First-principles data

Crystal & Symmetry & System & Method & Remark & Result \\
\hline
MnAl5 & P21/m & neutral Al vacancy (site 4 of 4), 36-atom cell, Al-rich & r²SCAN+rVV10 & doubtful: the cells may be in different spin or electronic states, so their differences needn't come from the stated change & E_f 0.14 eV \\
trigonal ZrTi3C2S2 & P3m1 & (11-20) slab, 8.1 Å slab & DFT-LDA & - & workfunction 3.85 eV \\
RbTlI2 & R3m & (11-20) surface, 9.8 Å film & hybrid DFT (HSE06) & - & calculated band gap 3.77 eV \\
orthorhombic TaSi3C4 & Amm2 & neutral vacant Si site (VSi) (site 1 of 2), 32-site supercell, all Δμ = 0 relative to the elemental phases & vdW-DF-cx & doubtful: it includes the strain energy of another functional's geometry & E_f 3.26 eV \\
hexagonal La3MnAlS7 & P63 & Lu substituting for La (LuLa), substitution level 1/6 & PBEsol+DMFT & not the ground state & largest local d moment surviving at long times in the paramagnet 4.698 μB; largest equal-time local magnetic moment of any d shell 4.731 μB \\
tetragonal MnNi6Zn & P4/mmm & neutral Ni antisite on the Mn site (NiMn), supercell of 32 atoms & r²SCAN+rVV10 & - & electronic density of states near the Fermi level (within about 0.4 eV) 0.769 states/eV per atom; spin polarization near the Fermi level -51.60 %; total magnetic moment per cell 24.64 μB; maximum local spin moment 3.556 μB \\
orthorhombic K2LiSb & Cmcm & neutral Li antisite on the Sb site (LiSb), 32-site supercell, all Δμ = 0 relative to the elemental phases & r²SCAN+rVV10 & doubtful & E_f 3.78 eV \\
TiRu & - & slab model of the (110) surface, thickness ~9 Å, Al replacing the outermost Ti atoms & r²SCAN+rVV10 & - & electronic density of states near the Fermi level (within about 0.2 eV) 0.499 states/eV per atom \\
monoclinic LiSnBr3 & P21/m & (010) slab, 8.6 Å slab & DFT (r2SCAN) & - & surface formation energy 0.10 J/m² \\
chalcopyrite AgAlS2 & - & B substituting for Al (BAl), substitution level 1/10 & hybrid DFT (HSE06) & - & substitution energy E_sub 2.55 eV \\
orthorhombic Rb2PdCl3I & Amm2 & - & PET-OMat-S (machine-learned potential) & - & volume per atom 37.1 A^3/atom \\
Hf2GaAl3 & R-3m & neutral Hf-on-Ga antisite, 24-atom cell, from the pure elements & hybrid DFT (HSE06) & doubtful: it includes the strain energy of another functional's geometry & E_f 2.01 eV \\
tetragonal Pt3AuZn2 & P4/mmm & neutral vacant Pt site (VPt) (next to 4 Au, 4 Pt and 4 Zn), supercell of 24 atoms & hybrid DFT (HSE06) & - & electronic density of states near the Fermi level (within about 0.4 eV) 0.252 states/eV per atom \\
cubic CaPd7 & Fm-3m & neutral vacant Pd site (VPd) (next to 2 Ca and 10 Pd), palladium-rich, 32 atoms/cell & BEEF-vdW & doubtful & E_f 1.00 eV \\
RhPd2In6 & P-3m1 & (11-20) surface, 8.9 Å film & DFT (r2SCAN) & - & workfunction 4.27 eV \\
orthorhombic Pd5Al3 & Pbam & Sn substituting for Pd (SnPd) (next to 6 Al and 7 Pd), substitution level 1/20 & DFT (r2SCAN) & - & substitution energy E_sub 2.25 eV \\